First-principles data

monoclinic Rh3CuCa2O8 (space group Cm) / DFT-r2SCAN / stiffness matrix element C46: -2.7 GPa